Computed values

Q: What does PBE0 give for Sr2CaHf3(BO3)6 (R3)?
A: The calculated smallest direct band-gap energy Eg,dir is 7.82 eV, the calculated band gap including spin-orbit coupling is 7.71 eV, the density is 5.11 g/cm^3 and the signed distance to the hull of all other phases (positive above) is 6 meV/atom.